## Ba2Ti2Fe2As4O (space group Fmmm), P substituting for As (next to 4 Ti), 1 in 12
r2SCAN+SOC results
near-Fermi-level density of states (DOS, window half-width ≈ 0.4 eV): 0.613 states/eV per atom

## monoclinic ordered In2S1.5Se1.5(100) (space group #5), 9.8 Å thick film
HSEsol results
remark: doubtful: it includes the strain energy of another functional's geometry
surface energy γ: 0.4 J/m^2

## orthorhombic IrF4(010) (space group #43), 11.9 Å thick film
HSE06 hybrid DFT results
magnetic moment per atom: 0.4 μ_B/atom

## α-SrSiO3 (space group C2/c), B substituting for Si (site 1 of 2), 1 in 6
r2SCAN meta-GGA results
cell length a: 12.44 Å
lattice parameter b: 7.154 Å
unit cell dimension c: 10.68 Å
average bond length at the dopant site (4 nearest neighbors): 1.466 Å
ΔV_atom/V_atom: -1.576 %